Formula	Space group	System	Method	Result	measured
NiTiZrSi3	Amm2, #38	-	GGA-PBEsol	lowest optical phonon frequency at Γ (imaginary shown as negative) 104.6 1/cm	-
Ga3InP2Sb2	P3m1, #156	biaxial ε_∥ = +1.5%, (0001) plane	GGA-PBEsol	lowest optical phonon frequency at Γ (imaginary shown as negative) 36.67 1/cm	-
Zr6Ga2FeN3	C2/m	-	MACE-MPA-0 (machine-learned potential)	lowest optical phonon frequency at Γ (imaginary shown as negative) 34.95 1/cm	-
AlCuSTe	Cc, #9	(001) biaxial strain, ε_∥ = +3%, ε_⊥ = 0	r²SCAN	lowest optical phonon frequency at Γ (imaginary shown as negative) 69.52 1/cm; average electronic part of the relative permittivity 7.433; n_avg (long-wavelength limit, mean over directions) 2.726	-
beryllia	P6_3/m, #176	-	r²SCAN	lowest optical phonon frequency at Γ (imaginary shown as negative) 244.8 1/cm; mean phonon thermal conductivity κ_ph at a temperature of 300 K 74.65 W/(m K); κ_ph(300 K) perpendicular to the c axis 50.13 W/(m K); c-axis lattice thermal conductivity at room temperature 123.7 W/(m K); orientation-averaged phonon thermal conductivity at room temperature for isotopically pure material 74.83 W/(m K)	BeO (P63mc): thermal conductivity = 220 W/(m K), thermal conductivity = 2.1 W/(cm K), or 210 W/(m K) (density 2.8 g/cm3); BeO (bromellite, P63mc): thermal conductivity = 370 W/(m K) (in the basal plane)
Zn3PbS2Se2	Pm, #6	-	PET-MAD-S 1.6 (machine-learned potential)	lowest optical phonon frequency at Γ (imaginary shown as negative) 36.83 1/cm	-
ClBr	P21/c	-	DFT-LDA	lowest optical phonon frequency at Γ (imaginary shown as negative) 27.30 1/cm	-
zinc-blende GaSb	F-43m	+3.6% shear strain between [001] and [110]	GGA-PBEsol	lowest optical phonon frequency at Γ (imaginary shown as negative) 216.3 1/cm; mean phonon thermal conductivity κ_ph at a temperature of 300 K 29.97 W/(m K); orientation-averaged phonon thermal conductivity at room temperature for isotopically pure material 30.73 W/(m K)	unstrained GaSb (F-43m): thermal conductivity = 32 W/(m K)
TaFeF6	Fm-3m, #225	-1% uniaxial deformation along [001]	GGA-PBEsol	lowest optical phonon frequency at Γ (imaginary shown as negative) 23.45 1/cm	-
AlIn3ScN5	R3m, #160	+3% uniaxial deformation along [1-100]	HSE	lowest optical phonon frequency at Γ (imaginary shown as negative) 56.51 1/cm	-
H3SBr	R3m, #160	-1.5% uniaxial deformation along [1-100]	rVV10	lowest optical phonon frequency at Γ (imaginary shown as negative) 121.3 1/cm	-
NbV4C4	I4/m, #87	-	PET-OMAD-S (machine-learned potential)	lowest optical phonon frequency at Γ (imaginary shown as negative) 170.2 1/cm	-
InAuCs2H6	Cm, #8	-	r²SCAN	lowest optical phonon frequency at Γ (imaginary shown as negative) 34.92 1/cm; average electronic part of the relative permittivity 3.057; n_avg (long-wavelength limit, mean over directions) 1.748	-
ScAgGa2	P4/mmm	-	MACE-MPA-0 (machine-learned potential)	lowest optical phonon frequency at Γ (imaginary shown as negative) 83.53 1/cm	-
InAl7As5Bi3	R3m, #160	in the unit cell of InAl7As5Sb3	GGA-PBEsol	lowest optical phonon frequency at Γ (imaginary shown as negative) 20.32 1/cm	-
orthorhombic calcium metagermanate perovskite	-	+1% strain along [001], no Poisson relaxation	GGA-PBEsol	lowest optical phonon frequency at Γ (imaginary shown as negative) 138.7 1/cm; average electronic part of the relative permittivity 4.603; n_avg (long-wavelength limit, mean over directions) 2.145	-